Calculated properties

Within ωB97M-V//ωB97X-D3(BJ), the gas-phase dissociation ZrCl2(OEt) → ZrCl2 + OEt (remark: not checked against measurements; a structure keeps a stray imaginary mode) is found to have a bond dissociation energy at 0 K of 5.23 eV.
gas-phase CH2FCN fragmenting into CH2CN and atomic fluorine (parent molecule: fluoroacetonitrile) was studied in CCSD(T)//ωB97X-D3(BJ) (remark: not checked against measurements), where its bond dissociation energy at 0 K equals 4.19 eV.
the gas-phase dissociation W(CO)4(PF3) → W(CO)3(PF3) + CO was studied in PBE0-D3(BJ)//ωB97X-D3(BJ) (remark: not checked against measurements), where its bond dissociation energy at 0 K equals 2.09 eV.
Within ωB97M-V//ωB97X-D3(BJ), the gas-phase dissociation Ir(hfac)(CO)2 → Ir(CO)2 + hfac (hfac: hexafluoroacetylacetonato) (remark: not checked against measurements) is found to have a bond dissociation energy at 0 K of 4.54 eV.
Within PBE0-D3(BJ)//ωB97X-D3(BJ), the removal of CO from gaseous FeCl2(CO)4 to leave FeCl2(CO)3 (remark: not checked against measurements; a ground state's spin is unsure) is found to have a bond dissociation energy at 0 K of 0.72 eV.
the gas-phase dissociation Si(iPr)Cl2 → Si(iPr)Cl + Cl was studied in r2SCAN-D4//ωB97X-D3(BJ) (remark: not checked against measurements), where its bond dissociation energy at 0 K equals 3.74 eV.
Within PBE0-D3(BJ)//ωB97X-D3(BJ), the gas-phase dissociation SnCl4(SMe2) → SnCl4 + Me2S (remark: not checked against measurements) is found to have a bond dissociation energy at 0 K of 0.56 eV.
Within B2GP-PLYP-D3(BJ)//ωB97X-D3(BJ), the gas-phase dissociation Si(NMe2)2(OH) → Si(NMe2)(OH) + NMe2 (remark: not checked against measurements) is found to have a bond dissociation energy at 0 K of 1.88 eV.